Simulation summary

Task: estimate the LAK on r2SCAN geometries result for an O atom (bonded to 2 Ga and 1 Zn; to 1 In, 2 Ga and 1 Zn without the defect; 2.97 Å from the defect) at interstitial H (charge +1; as a hydroxyl; nearest metals Zn at 2.3 Å, In at 2.6 Å, Ga at 2.6 Å, Zn at 2.7 Å and In at 3.0 Å) in amorphous phase of InGaZnO₄ (270 K/ps quench) (remark: such values missed their lab check; a learned potential made the glass).
Answer: oxygen-17 quadrupolar coupling C_Q 3.44 MHz